Simulation summary

compound	system	method	remark	activation barrier for ferroelectric switching [meV per formula unit]	energy difference between the reversed and initial states at fixed dopant positions [meV per formula unit]	half of the polarisation reversal 2P_s along the c-axis [μC cm⁻²]
cation-deficient wurtzite AlN with 4.17% of cation sites vacant to compensate Zr on 12.5% of cation sites	no applied stress, one quasirandom Al$_{40}$Zr$_{6}$N$_{48}$ supercell, single-domain homogeneous reversal by way of the h-BN-type structure	r2SCAN+rVV10	not checked against measurements	149.3	5.6	117.4
polar orthorhombic (Pca21) HfO2 with Sc on 12.5% of the cation sites and Ta on 12.5% of the cation sites	stress-free, one quasi-random Hf24Sc4Ta4O64 cell, uniform polarization reversal through the tetragonal structure	LDA	not checked against measurements; the tetragonal structure is distorted	81.7	-0.5	57.8